Simulation summary

## ordered Sr$_{0.5}$Ca$_{0.5}$O$_{2}$ in C2
r²SCAN+rVV10 results
magnetic moment per atom: 0.00 μB per atom